Q: What does DFT-r2SCAN give for VCo<sub>7</sub> (No. 187) (remark: doubtful)?
A: The K<sub>0</sub> is 213 GPa.